PBEsol predicts that ordered AlP₀.₂₅As₀.₇₅ (Pmm2) has a lowest optical phonon at the zone centre (negative if imaginary) of 84.38 cm⁻¹, a mean electronic relative permittivity of 9.198, a mean lattice thermal conductivity at 300 K of 42.44 W/(m K), a mean lattice thermal conductivity at 300 K with a single isotope of each element of 42.44 W/(m K) and a long-wavelength refractive index (mean over directions) of 3.033. PET-OMat-S (machine-learned potential) gives BaHfSb₂ (R-3m) (fixed BaHfAs₂ cell) a lowest optical phonon at the zone centre (negative if imaginary) of 109.9 cm⁻¹.